DFT results

| compound | symmetry | method | result |
|---|---|---|---|
| SnAg<sub>4</sub>Au | Pm | optB88-vdW | density of states N(E) averaged over approximately E<sub>F</sub> ± 0.4 eV 0.280 states/eV per atom |
| In<sub>4</sub>Ga<sub>4</sub>Sr<sub>3</sub>Ba | Pm | DFT (r2SCAN) | density of states N(E) averaged over approximately E<sub>F</sub> ± 0.4 eV 0.287 states/eV per atom |
| V3Cr2 | Fmmm | MS2 | density of states N(E) averaged over approximately E<sub>F</sub> ± 0.4 eV 1.208 states/eV per atom |
| YSc5Se3S3 | Cm | DFT-PBEsol | density of states N(E) averaged over approximately E<sub>F</sub> ± 0.4 eV 0.323 states/eV per atom; isotropic shear modulus μ (Hill approximation) 60.17 GPa; Young's modulus E in the Hill approximation 149.9 GPa; maximum phonon frequency at Γ (simulation cell) 366.2 cm-1; mixing energy relative to Sc<sub>2</sub>SeS and Y<sub>2</sub>SeS in the R3m structure 18.46 meV atom⁻¹; polycrystalline Poisson's ratio ν (Hill average) 0.246 |